{"compound": "β-phase Si3N4 (0001) surface functionalized with fluorine at 6.0 atoms/nm² and NH at 6.0 groups/nm²", "system": "etch step (*N)2(*NH)SiF + HF(g) + NH3(g) → (*N)2SiF2···*NH2 + NH3(g) (HF adding across the Si-N back bond (to *NH), with NH3 as the proton's relay), 1.50 nm² supercell", "method": "r²SCAN+rVV10", "length of the new Si-F bond in the product [Å]": 1.66, "length of the new N-H bond in the product [Å]": 1.02}
{"compound": "gallium(III) nitride", "system": "Zn interstitial (Zn_{i}), net charge +2 per defect, number density 1 x 10^20/cm^3, scattering by free charge carriers excluded", "method": "HSE06 (partly with r²SCAN force constants) + T-matrix and Boltzmann transport", "remark": "the same calculation in r2SCAN missed its lab check on dopants that give free carriers; the defect's scattering is probably a little low", "lattice thermal conductivity at 300 K (perpendicular to c) [W/(m K)]": 103, "lattice thermal conductivity at 300 K (along c) [W/(m K)]": 96.2}
{"compound": "a-InGaO (In:Ga = 1:5)", "system": "O atom (neighbours Ga at 1.84 Å (which has 4 O), Ga at 1.89 Å (3 O), Ga at 2.13 Å (4 O); 2.36 Å from the defect) at an O vacancy holding one H (charge 0; as H on metal; the missing O was bonded to 3 Ga; nearest metals Ga at 1.6 Å, Ga at 1.9 Å, Ga at 2.3 Å, Ga at 3.4 Å and Ga at 3.6 Å)", "method": "LAK on r²SCAN geometries", "remark": "a learned potential made the glass; this form is never the stable one in HSE06", "net s spin on the atom (in its PAW sphere) [electrons]": 0.005, "net p spin on the atom (in its PAW sphere) [electrons]": 0.061}
{"compound": "monoclinic (P21/c) Hf0.5Zr0.5O2 with Ce on 6.25% of the cation sites", "system": "stress-free, one quasi-random Hf15Zr15Ce2O64 cell", "method": "r²SCAN+rVV10", "monoclinic angle [degrees]": 99.0, "volume per cation site [Å³]": 35.16}
{"compound": "Sc occupying an Al site at the coincidence-site-lattice Σ3 (112)[1-10] symmetric tilt boundary in L1_2 Al3Sc", "system": "antisite coverage of 1 atom per 1.64 nm²", "method": "RPBE", "remark": "not checked against measurements; the cut leaves faces that lie above the crystal's plain ones", "Rice-Wang change in the work of separation per antisite atom (negative if embrittling) (antisite atom left where the cleavage finds it) [eV]": 1.09}
{"compound": "Mn(CO)4(NO)(s)", "system": "molecular solid, C2/c, 2 f.u. per primitive cell", "method": "r²SCAN-D4//rev-vdW-DF2", "remark": "the same calculation in rev-vdW-DF2 missed its lab check on differences between like compounds; the crystal's bond lengths may be wrong, to judge by measurements", "static sublimation energy (no vibrations) [kJ/mol]": 60.0, "sublimation enthalpy at 298 K [kJ/mol]": 55.2, "D4 dispersion part of the static sublimation energy [kJ/mol]": 36.2}
{"compound": "otherwise H-covered Si(001)-2×1", "system": "reaction H2O(g) → OH* + H* (dissociative adsorption) at the two atoms of one dimer (bare Si and bare Si), 2.36 nm² cell", "method": "r²SCAN+rVV10", "remark": "this method missed its lab check on barriers", "activation barrier (from the adsorbed state) [eV]": 0.21, "transition-state energy (relative to the separated reactants) [eV]": -0.57, "reverse barrier [eV]": 2.24}
{"compound": "the gas-phase dissociation Ga(O)Me → GaO + CH3", "method": "B2GP-PLYP-D3(BJ)//ωB97X-D3(BJ)", "remark": "not checked against measurements", "bond dissociation energy at 0 K [eV]": 3.12}
{"compound": "the reaction CH2CHCCH2* + O* → CH2CCHCH* + OH* on Ru(10-15)", "method": "rev-vdW-DF2", "remark": "this method missed its lab check", "activation barrier from the separately adsorbed reactants [eV]": 1.50}
{"compound": "gaseous TiOF2", "system": "name: difluorooxotitanium", "method": "binary-encounter-Bethe (BEB) theory on Hartree-Fock orbitals with an ωB97M-V threshold", "remark": "not checked against measurements; its ionization threshold is unsure; Hartree-Fock's electronic state may differ from DFT's", "total electron-impact ionization cross section at 15 eV [Å²]": 0.183, "total electron-impact ionization cross section at 20 eV [Å²]": 1.02, "total electron-impact ionization cross section at 30 eV [Å²]": 2.90, "total electron-impact ionization cross section at 50 eV [Å²]": 4.84, "total electron-impact ionization cross section at 70 eV [Å²]": 5.69, "total electron-impact ionization cross section at 100 eV [Å²]": 6.11}
{"compound": "a-In2O3", "system": "O atom (bonded to 4 In; 3.63 Å from the defect) at interstitial H (charge -1; as a hydroxyl; nearest metals In at 2.6 Å, In at 2.7 Å, In at 3.0 Å, In at 3.1 Å and In at 3.2 Å)", "method": "LAK on r²SCAN geometries", "remark": "such values missed their lab check; a learned potential made the glass; it may ionize in a larger cell; metals trap two of the electrons, and in HSE06 such forms are almost never as stable as charge +1; includes a lasting rearrangement of the glass", "quadrupole coupling C_Q of ¹⁷O [MHz]": -1.33}
{"compound": "CO at bare θ-TaN(0001) with Ta termination", "system": "molecular adsorption, coverage 1.12 nm⁻²", "method": "RPBE", "remark": "the same calculation in r2SCAN+rVV10 missed its lab check; the surface is metastable, as it has a lower form", "adsorption energy (negative if bound) [eV]": -2.23}
{"compound": "bare molybdenum(110)", "system": "Mo(C6H6)2 adsorbed on a full inhibitor layer of aniline (bound by aniline → C6H6N* + ½ H2; 2.6 per nm²), less one molecule per cell,, 1.54 nm² surface unit cell", "method": "optB88-vdW//r²SCAN+rVV10", "remark": "not checked against measurements; a structure isn't fully relaxed", "molecular adsorption energy (negative if bound) [eV]": -1.17}
{"compound": "vacant O site with NH introduced, near the interface of amorphous Al2O3 on amorphous InGaZnO4", "system": "6.4 Å from interface 1 on the amorphous InGaZnO4 side", "method": "HISS", "remark": "one site in one model; not checked against measurements", "binding energy (positive if bound) relative to a free NH radical (charge +1 before and after) [eV]": 2.54, "binding energy (positive if bound) relative to a free NH radical (charge 0 before and after) [eV]": 3.79, "binding energy (positive if bound) relative to a free NH radical (Fermi level at the CBM of amorphous InGaZnO4) [eV]": 3.79}
{"compound": "thermal ALD of RuSi on Ru/Si-terminated CsCl-type RuSi(110) from Ru(dmbd)(CO)3, then Si2H6", "system": "doses: 10 Pa for 2 s then 100 Pa for 10 s, with 5 s purges, dmbd: 2,3-dimethylbutadiene", "method": "a mean-field microkinetic model on r²SCAN+rVV10//rev-vdW-DF2 (worse than guessing on published processes)", "remark": "this model missed its lab check; growth from the precursor alone may be false; the model has no sink for the precursor's carbon, so any that stays limits growth; self-limited growth, off the film's composition, with solid SiC favoured", "net Ru growth per cycle (400 °C) [atoms/nm²]": 1.1, "net Si growth per cycle (400 °C) [atoms/nm²]": 1.6}
{"compound": "rutile modification of TiO2", "system": "(101) film, in-plane lattice fixed 50% of the way from stress-free to that of RuO2, P21/c structure", "method": "LDA", "remark": "not checked against measurements", "strain energy relative to the stress-free cell [meV per formula unit]": 3.7, "mean in-plane stress (positive if tensile) [GPa]": -2.7, "strain imposed on the film's plane through the basal lattice constant (positive if tensile) [%]": -1.33, "strain imposed on the film's plane through lattice constant c (positive if tensile) [%]": 2.71}
{"compound": "one Sb atom on free-standing graphene with a single C vacancy whose 3 rim atoms are replaced by N", "method": "RPBE on r²SCAN+rVV10 geometries", "remark": "not checked against measurements; assumes that the spin changes freely", "barrier to pass through the sheet from where it lands [eV]": 4.40}
{"compound": "romarchite (stannous oxide)", "system": "substitutional Ag on the Sn site (Ag_{Sn})", "method": "DD-RSH-CAM", "remark": "this method missed its lab check", "highest stable charge [e]": 0.00, "lowest stable charge [e]": -1}
{"compound": "bare Ir(111)", "system": "C atom (in C2H6N; bonded to 3 H and N; one of 2 alike) of reacted Sn(NMe2)4 (split into C6H18N3Sn (on Ir) and C2H6N (on Ir)), coverage 0.98 per nm²", "method": "PBEsol ΔSCF on r²SCAN+rVV10 geometries", "remark": "its lab check passed, but had no case like this; other products may be lower", "core-level C 1s binding energy (from the Fermi level, calibrated to one measured line) [eV]": 284.98}
{"compound": "gas-phase dissociation SnMe(NH2)2 → SnMe(NH2) + NH2", "method": "PBE0-D3(BJ)//ωB97X-D3(BJ)", "remark": "not checked against measurements", "bond dissociation energy at 0 K [eV]": 1.62}
{"compound": "oxygen vacancy in TaN(001)/a-SiO2/TaN(001) stack (+4.0 O/nm²)", "system": "mixed Si/Ta site (1 Si, 1 Ta), 2.0 Å from the electrode's outermost plane at interface 2, 8.0×10¹³ cm⁻²", "method": "PBEsol", "remark": "one site in one model", "number of Bader electrons that the electrode gains from the defect": 0.27}
{"compound": "interstitial H in a stack of amorphous Al2O3 between Ru(0001) electrodes", "system": "1.1 Å from the electrode's outer plane at interface 1, 10.5×10¹³ per cm²", "method": "PBEsol", "remark": "one site in one model", "number of Bader electrons that the electrode gains from the defect": -0.23, "Bader charge of the H atom [e]": -0.24}
{"compound": "dissociation of an isolated TaCl3Br molecule into TaCl2Br and Cl⁻ upon capture of a free electron", "method": "r²SCAN-D4//ωB97X-D3(BJ)", "remark": "not checked against measurements; a ground state's spin is unsure", "thermochemical threshold energy at 0 K [eV]": 0.98}
{"compound": "wurtzite GaN alloyed with Sc at 41.7% of cation sites, where Sc-containing and Sc-free basal cation planes alternate", "system": "supercell of Ga28Sc20N48, σ_ij = 0 for all components", "method": "LDA", "lattice constant a [Å]": 3.294, "lattice constant c [Å]": 5.186}